Simulation summary

formula & symmetry & system & functional & result \\
\hline
Hg2 La1 & P6/mmm, #191 & Sr-on-La substitution (SrLa), doped at 1 in 12, biaxially strained by -3% in the (0001) plane & PBE & a 4.933 angstrom; lattice parameter c 3.825 angstrom; mean dopant-site bond length (CN = 14) 3.553 angstrom; relative change in volume per atom 1.141 % \\
ordered FeSe$_{0.5}$Te$_{0.5}$ & P-6m2, #187 & (11-20)-oriented surface, 4.0-Å-thick slab & PBE & electron work function 4.83 eV \\